compound & system & functional & remark & result \\
\hline
zinc-blende Si0.5Ge0.5 & point defect Fe_Si, ordered alloy, q = 0, S = 2, ~C_3v & r2SCAN on HSE06 geometries & a mean over unlike nuclei or directions & total spin population on the Fe atoms 3.53 electrons; total spin population on the Ge atoms 0.24 electrons; total spin population on the Si atoms 0.22 electrons \\
ZB indium phosphide & point defect Fe_In, spin-2 defect with charge -1, near-D2d geometry & r2SCAN on HSE06 geometries & - & total spin population on the Fe atoms 3.51 electrons; total spin population on the In atoms 0.16 electrons; total spin population on the P atoms 0.33 electrons \\
alpha-gallium nitride & Fe_Ga–N_i pair, q = -1, S = 3/2, approximate Cs symmetry & PBEsol on HSE06 geometries & - & total spin population on the Fe atoms 2.66 electrons; total spin population on the Ga atoms 0.09 electrons; total spin population on the N atoms 0.25 electrons \\